r2SCAN+U predicts that FeCl₂F (space group C2) has an atomic volume of 18.6 Å³/atom.

DFT (r2SCAN) predicts that Li3Mn3CN2 (space group P4/nmm) has a density ρ of 4.07 g cm⁻³, a cohesive energy (E_coh) of 3.84 eV atom⁻¹ and a Fermi-level density of states of 0.241 per eV per atom.

r2SCAN+rVV10 predicts that KOH·5H₂O (space group Cmm2) has a net spin moment of 0.00 μB per atom.

DFT (r2SCAN) gives TiNb₂Ru₃As₃ (space group Imm2) a density ρ of 8.15 g cm⁻³, an energy above the lowest-energy combination of other phases of 66 meV/atom, a cohesive energy (E_coh) of 5.60 eV atom⁻¹ and a Fermi-level density of states of 0.66 per eV per atom.

DFT (r2SCAN) predicts that antiperovskite Mn₃HgN (space group Pm-3m) has an energy of the FM state above the lowest magnetic order (collinear or noncollinear) of 66 meV per magnetic atom.

PBE+U linear response, mean field predicts that cubic perovskite RbCoF₃ (transition: Néel) has a Néel temperature in the mean-field approximation (linear response) of 157 K.

rev-vdW-DF2 predicts that Tl₂PdSe₂ (space group Pbam) has an enthalpy of formation of -0.36 eV atom⁻¹.

r2SCAN+rVV10 predicts that CaPd₅SiAs₂ (space group Cmcm) has an enthalpy of formation of -0.62 eV atom⁻¹.

DFT (r2SCAN) predicts that LiTaNb₂N₄ (space group Pnnm) has an enthalpy of formation of -1.38 eV atom⁻¹.

DFT (PBE) predicts that La₂MgFeO₆ (space group P2₁/c) has a density ρ of 6.09 g cm⁻³ and a cohesive energy (E_coh) of 6.01 eV atom⁻¹.

hybrid DFT (HSE06) predicts that RbFeF₄ (space group P4/mmm) has a decrease in HSE06 Eg on switching to the FM configuration of 1.32 eV and an Eg (HSE06, FM) of 3.60 eV.

DFT (PBE) gives Li₅OBr₃ (space group P4/mmm) a net spin moment of 0.00 μB per atom.